{"formula": "Rb2RuI6", "sg": "Fm-3m", "xc": "SCAN+rVV10", "magnetic moment [μB/atom]": 0.2}
{"formula": "ScHfIrCo", "sg": "F4̄3m", "xc": "vdW-DF", "magnetic moment [μB/atom]": 0.2}
{"formula": "Mn₂₃Si₆", "sg": "Fm3̄m", "case": "pressure: 1.5 GPa", "xc": "r²SCAN", "remark": "doubtful", "magnetic moment [μB/atom]": 2.1}
{"formula": "infinite-layer YNiO₂", "xc": "LDA", "remark": "doubtful", "magnetic moment [μB/atom]": 0.0}
{"formula": "MnFe₈Co₂Ni", "sg": "Pmm2", "case": "in the MnFe₈Pt₂Ni lattice", "xc": "HSE12", "magnetic moment [μB/atom]": 2.7}
{"formula": "CrPd₅Cu₂", "sg": "I4/mmm", "xc": "GGA-PBEsol", "remark": "not the ground state", "magnetic moment [μB/atom]": 0.3}
{"formula": "AmO2", "sg": "P42/mnm", "xc": "PBEsol+SOC", "magnetic moment [μB/atom]": 1.5}
{"formula": "Ni2In-type Mn₂Sn", "sg": "P6₃/mmc", "case": "AFM stacking of FM (112̄0) layers", "xc": "r²SCAN", "magnetic moment [μB/atom]": 0.0, "expt.": "Mn2Sn (P63/mmc): saturation moment per atom 0.9 μB"}